First-principles data

Crystal & Symmetry & Case & Functional & Energy relative to the P63mc (form 1) phase [meV per atom] \\
\hline
4H-ZnSe & P63mc & started as P63mc (form 2) & PBEsol & 0.920 \\